When a defect pair of a substitutional carbon impurity at the oxygen site and a substitutional nitrogen impurity at the oxygen site (CO–NO) in o-HfO2 (space group Pca21, No. 29) (charge 0, spin 1/2, on the O site with 4 Hf at a mean 2.18 Å and the O site with 4 Hf at a mean 2.18 Å, about C1 symmetry, nucleus: O with 3 Hf at 2.01 to 2.26 Å, 2.59 Å from the atom with the most spin) is calculated with HSE06 (remark: the electron may be partly the host's own), the atomic p spin population ρ_p (PAW sphere) is 0.018 electrons. When a substitutional barium impurity at the zirconium site (BaZr) in monoclinic ZrO2 (space group P21/c, No. 14) (charge -1, spin 1/2, about C1 symmetry, nucleus: O with 2 Zr at 2.01 to 2.08 Å, 1 O at 2.05 Å and 1 Ba at 2.46 Å, 2.05 Å from the atom with the most spin) is calculated with HSE06 (remark: this charge is never the stable one), the atomic p spin population ρ_p (PAW sphere) is 0.389 electrons. When a substitutional chromium impurity at the hafnium site (CrHf) in ordered Hf0.5Zr0.5O2 (space group Pc, No. 7) (polar orthorhombic phase, Hf and Zr in alternate (001) planes, charge +1, spin 1/2, about C1 symmetry, nucleus: O with 1 Cr at 1.94 Å, 2 Zr at 2.17 to 2.30 Å and 1 Hf at 2.41 Å, 1.94 Å from the atom with the most spin) is calculated with HSE06 (remark: may be spin-contaminated), the atomic p spin population ρ_p (PAW sphere) is -0.014 electrons. When a substitutional cobalt impurity at the silicon site (CoSi) in sinoite (Si2N2O) (charge +1, spin 3, about C1 symmetry, nucleus: N with 2 Si at 1.75 to 1.76 Å and 1 Co at 1.91 Å, 1.91 Å from the atom with the most spin) is calculated with HSE06, the atomic p spin population ρ_p (PAW sphere) is 0.525 electrons.